crystal & space group & functional & Fröhlich polaron coupling constant for the carrier type with stronger coupling, using phonons from r2SCAN \\
\hline
monoclinic rubidium dititanate & C2/m & r²SCAN's bands and phonons, by Fröhlich's formula & 6.9 \\